compound & system & functional & remark & result \\
\hline
one Mg atom filling a monovacancy 1.8 Å beneath the Cu(100) surface & - & rev-vdW-DF2 & this method missed its lab check on pure metals & Mg_Cu defect formation energy with chemical potentials from solid Mg and solid Cu -0.15 eV; energy of segregation from the corresponding site 5.4 Å deep to this site (negative if favorable) -0.02 eV \\
Si-terminated MnP-type RhSi(011) with one Si atom replaced by Pt at a depth of 1.4 Å & off-site relaxation of Pt, indices for a cell with b < a < c & BEEF-vdW on rescaled rev-vdW-DF2 geometries & the same calculation in rev-vdW-DF2 missed its lab check on pure metals & Pt_Si defect formation energy with chemical potentials from solid Pt and solid Si 2.19 eV; energy of segregation from the corresponding site 4.2 Å deep to this site (negative if favorable) -0.71 eV \\
Ru in place of one Ir atom in the top plane of the Ir(100) surface & - & r2SCAN+rVV10 on rescaled rev-vdW-DF2 geometries & the same calculation in rev-vdW-DF2 missed its lab check on pure metals; the real surface reconstructs, unlike this one & Ru_Ir defect formation energy with chemical potentials from solid Ru and solid Ir 0.13 eV; energy of segregation from the corresponding site 3.8 Å deep to this site (negative if favorable) 0.24 eV \\
Al substituting for one Si atom at a depth of 5.3 Å in Si-terminated ZrSi2(021) & axes c < a < b & BEEF-vdW on rescaled rev-vdW-DF2 geometries & the same calculation in rev-vdW-DF2 missed its lab check on pure metals & Al_Si defect formation energy with chemical potentials from solid Al and solid Si 0.28 eV \\
B_Si defect in the topmost plane of the Si-terminated (011) surface of PtSi & lattice parameters b < a < c & RPBE on rescaled rev-vdW-DF2 geometries & the same calculation in rev-vdW-DF2 missed its lab check on pure metals & ΔE_sub (B from BH3(g) − 3/2 H2(g), Si to Si(s)) 0.27 eV; energy of segregation from the corresponding site 5.1 Å deep to this site (negative if favorable) -0.28 eV \\
O in place of one Ti atom 4.2 Å below the Si-terminated C49-TiSi2(021) surface & axes a < c < b, O relaxes off the site & rev-vdW-DF2 & this method missed its lab check on pure metals; the real surface would probably be partly covered by its own adatoms & E_f(O_Ti) referenced to H2O(g) − H2(g) and solid Ti 3.40 eV; energy of segregation from the corresponding site 4.5 Å deep to this site (negative if favorable) 0.10 eV \\
As substituting for one Ni atom at a depth of 1.4 Å in Al-terminated NiAl(100) & - & rev-vdW-DF2 & this method missed its lab check on pure metals; the clean slab may be magnetic; metastable, as the impurity lies over 1 eV lower away from the site & E_f(As_Ni) vs. AsH3(g) − 3/2 H2(g) and FM solid Ni 1.55 eV \\
Ag substituting for one Nb atom at a depth of 4.1 Å in Si-terminated NbSi2(10-12) & - & BEEF-vdW on rescaled rev-vdW-DF2 geometries & the same calculation in rev-vdW-DF2 missed its lab check on pure metals & Ag_Nb defect formation energy with chemical potentials from solid Ag and solid Nb 3.74 eV \\
substitutional I atom in the top layer of Ru(10-10) & off-site relaxation of I & rev-vdW-DF2 & this method missed its lab check on pure metals; metastable, as the impurity lies lower away from the site & reaction energy for substituting I for Ru, consuming HI(g) and yielding ½ H2(g) and Ru(s) -1.35 eV; energy of segregation from the corresponding site 4.6 Å deep to this site (negative if favorable) -4.99 eV \\
Ga in place of one Al atom 1.1 Å below the Al-terminated Al3Ta(110) surface & - & rev-vdW-DF2 & this method missed its lab check on pure metals & ΔE_sub (Ga from GaH3(g) − 3/2 H2(g), Al to Al(s)) -1.44 eV; energy of segregation from the corresponding site 4.0 Å deep to this site (negative if favorable) 0.00 eV \\
one copper atom incorporated on the aluminum sublattice of CoAl at 4.1 Å below the Al/Co-terminated (110) face & - & RPBE on rescaled rev-vdW-DF2 geometries & the same calculation in rev-vdW-DF2 missed its lab check on pure metals & Cu_Al defect formation energy with chemical potentials from solid Cu and solid Al 1.75 eV \\
substitutional Al on the Ni site in amorphous Ni60Nb40 & average over sites & r2SCAN meta-GGA & not checked against measurements; a learned potential made the glass; only 2 sites gave a value & substitutional formation energy referenced to bulk Al and bulk Ni -0.23 eV \\
substitutional W on the Ru site in amorphous Ru37Ta37N26 & average over sites & RPBE on r2SCAN geometries & not checked against measurements; a learned potential made the glass; only 2 sites gave a value & substitutional formation energy referenced to bulk W and bulk Ru 0.64 eV \\
one oxygen atom incorporated on the nickel sublattice of NiSi at 0.3 Å below the Ni/Si-terminated (111) face & off-site relaxation of O, indices for a cell with b < a < c & RPBE on rescaled rev-vdW-DF2 geometries & the same calculation in rev-vdW-DF2 missed its lab check on pure metals & O-for-Ni replacement energy (reservoirs: gaseous H2O minus H2, ferromagnetic bulk Ni) 0.52 eV \\
single W impurity on a lattice site in the uppermost plane of the stepped (211) surface of Rh & - & RPBE on rescaled rev-vdW-DF2 geometries & the same calculation in rev-vdW-DF2 missed its lab check on pure metals & W_Rh defect formation energy with chemical potentials from solid W and solid Rh 0.06 eV; energy of segregation from the corresponding site 4.5 Å deep to this site (negative if favorable) 0.94 eV \\
one magnesium atom incorporated on the aluminum sublattice of RhAl at 4.3 Å below the Al/Rh-terminated (110) face & - & r2SCAN+rVV10 on rescaled rev-vdW-DF2 geometries & the same calculation in rev-vdW-DF2 missed its lab check on pure metals & Mg_Al defect formation energy with chemical potentials from solid Mg and solid Al 0.86 eV \\
iodine substituting for a single silicon atom 3.5 Å beneath the nickel-terminated (100) surface of delta-Ni2Si & off-site relaxation of I, indices for a cell with b < a < c & rev-vdW-DF2 & this method missed its lab check on pure metals; the clean slab may be magnetic; a host atom moved far off its site & reaction energy for substituting I for Si, consuming HI(g) and yielding ½ H2(g) and Si(s) 3.40 eV \\
single Ga_Si defect 2.5 Å beneath the Si-terminated t-MoSi2(112) surface & - & RPBE on rescaled rev-vdW-DF2 geometries & the same calculation in rev-vdW-DF2 missed its lab check on pure metals & ΔE_sub (Ga from GaH3(g) − 3/2 H2(g), Si to Si(s)) -0.41 eV; energy of segregation from the corresponding site 4.4 Å deep to this site (negative if favorable) 0.07 eV \\
I in place of one Co atom in the top plane of the ferromagnetic Co(0001) surface & off-site relaxation of I & BEEF-vdW on rescaled rev-vdW-DF2 geometries & the same calculation in rev-vdW-DF2 missed its lab check on pure metals & substitutional defect formation energy E_f (I source: gaseous HI − ½ H2, Co sink: ferromagnetic solid Co) -1.03 eV; energy of segregation from the corresponding site 4.0 Å deep to this site (negative if favorable) -4.02 eV \\
W_Si in the topmost plane of tetragonal WSi2(112) (Si termination) & - & BEEF-vdW on rescaled rev-vdW-DF2 geometries & the same calculation in rev-vdW-DF2 missed its lab check on pure metals & W_Si defect formation energy with chemical potentials from solid W and solid Si 2.44 eV; energy of segregation from the corresponding site 4.4 Å deep to this site (negative if favorable) 0.11 eV \\
F_Al defect 5.5 Å beneath the Al-terminated (110) surface of γ-TiAl & (hkl) based on the 4-atom cell, F displaced from the site after relaxation & BEEF-vdW on rescaled rev-vdW-DF2 geometries & the same calculation in rev-vdW-DF2 missed its lab check on pure metals & reaction energy for substituting F for Al, consuming HF(g) and yielding ½ H2(g) and Al(s) 1.83 eV \\
one O atom filling a monovacancy 2.2 Å beneath the Nb(110) surface & off-site relaxation of O & RPBE on rescaled rev-vdW-DF2 geometries & the same calculation in rev-vdW-DF2 missed its lab check on pure metals; metastable, as a structure with a displaced host atom lies lower & E_f(O_Nb) referenced to H2O(g) − H2(g) and solid Nb 1.03 eV; energy of segregation from the corresponding site 4.6 Å deep to this site (negative if favorable) 0.29 eV \\
S substituting for one Co atom at a depth of 3.8 Å in Si-terminated CoSi2(111) & - & r2SCAN+rVV10 on rescaled rev-vdW-DF2 geometries & the same calculation in rev-vdW-DF2 missed its lab check on pure metals; the thin clean slab is slightly more stable with its upper planes slid & S-for-Co replacement energy (reservoirs: gaseous H2S minus H2, ferromagnetic bulk Co) 1.88 eV \\
O substituted for one Ta atom 0.9 Å beneath the N-terminated (10-11) surface of ε-TaN & off-site relaxation of O & BEEF-vdW on rescaled rev-vdW-DF2 geometries & the same calculation in rev-vdW-DF2 missed its lab check on pure metals; a host atom moved far off its site; metastable, as the impurity lies over 1 eV lower away from the site & E_f(O_Ta) referenced to H2O(g) − H2(g) and solid Ta 2.07 eV \\
Nb substituting for one Si atom at a depth of 3.0 Å in Si-terminated NiSi2(111) & - & RPBE on rescaled rev-vdW-DF2 geometries & the same calculation in rev-vdW-DF2 missed its lab check on pure metals & Nb_Si defect formation energy with chemical potentials from solid Nb and solid Si 0.39 eV; energy of segregation from the corresponding site 4.6 Å deep to this site (negative if favorable) -0.21 eV \\
Al/Sc-terminated Al3Sc(111) with one Sc atom 4.9 Å below the surface replaced by Pd & - & rev-vdW-DF2 & this method missed its lab check on pure metals & Pd_Sc defect formation energy with chemical potentials from solid Pd and solid Sc 1.25 eV \\
Mg in place of one Ta atom in the top plane of the Ta(110) surface & - & rev-vdW-DF2 & this method missed its lab check on pure metals & Mg_Ta defect formation energy with chemical potentials from solid Mg and solid Ta -0.11 eV; energy of segregation from the corresponding site 4.6 Å deep to this site (negative if favorable) -1.17 eV \\
Hf in place of one Co atom 3.0 Å below the Co/Si-terminated CoSi(100) surface & - & r2SCAN+rVV10 on rescaled rev-vdW-DF2 geometries & the same calculation in rev-vdW-DF2 missed its lab check on pure metals; the slab may have a lower magnetic state; the clean slab may be magnetic & substitution energy of Hf for Co relative to solid Hf and ferromagnetic bulk Co 1.65 eV \\
W substituting for one Al atom at a depth of 5.4 Å in Al-terminated Al3Ti(110) & - & r2SCAN+rVV10 on rescaled rev-vdW-DF2 geometries & the same calculation in rev-vdW-DF2 missed its lab check on pure metals & W_Al defect formation energy with chemical potentials from solid W and solid Al 1.60 eV \\
V on W's site in amorphous WN & mean over sites & RPBE on r2SCAN geometries & not checked against measurements; a learned potential made the glass & substitutional formation energy referenced to bulk V and bulk W -1.33 eV \\
Ti substituting for one Ta atom at a depth of 1.2 Å in Si-terminated TaSi2(10-12) & - & RPBE on rescaled rev-vdW-DF2 geometries & the same calculation in rev-vdW-DF2 missed its lab check on pure metals & Ti_Ta defect formation energy with chemical potentials from solid Ti and solid Ta -0.34 eV; energy of segregation from the corresponding site 4.2 Å deep to this site (negative if favorable) -0.18 eV \\
Zr_Al defect in the topmost plane of the Al-terminated (100) surface of RuAl & - & BEEF-vdW on rescaled rev-vdW-DF2 geometries & the same calculation in rev-vdW-DF2 missed its lab check on pure metals & Zr_Al defect formation energy with chemical potentials from solid Zr and solid Al -0.07 eV; energy of segregation from the corresponding site 5.8 Å deep to this site (negative if favorable) -0.01 eV \\